Calculated properties

1. tetragonal strontium peroxide (space group #139): PBEsol directionally averaged hole effective mass (harmonic mean) 2.348 mₑ
2. tetragonal AlN2Y (space group #141): PBEsol directionally averaged hole effective mass (harmonic mean) 0.433 mₑ
3. monoclinic Al6AsP5 (space group #8): WC directionally averaged hole effective mass (harmonic mean) 0.294 mₑ
4. hexagonal phosphorus triiodide (space group #173): r²SCAN+D3(BJ) directionally averaged hole effective mass (harmonic mean) 1.833 mₑ, VRH shear modulus G 5.51 GPa, E_VRH 13.47 GPa, elastic stiffness constant C11 17.47 GPa, elastic stiffness constant C12 4.17 GPa
5. orthorhombic Br3ClCs4 (space group #65), -1% isotropic strain within the (001) plane: PBE (remark: doubtful) directionally averaged hole effective mass (harmonic mean) 1.655 mₑ
6. trigonal Ba2FN (space group #164), biaxially strained by +4.5% in the (0001) plane, cell otherwise fixed: PW91 directionally averaged hole effective mass (harmonic mean) 3.082 mₑ
7. lonsdaleite (carbon): PBEsol directionally averaged hole effective mass (harmonic mean) 0.454 mₑ; vs measured: C (diamond, Fd-3m): hole mass = 0.75 m_e (Hall effective mass)
8. tetragonal BaHf2O6Sr (space group #123), +1% strain applied along the [110] axis: GLLB-SC (remark: doubtful) directionally averaged hole effective mass (harmonic mean) 1.516 mₑ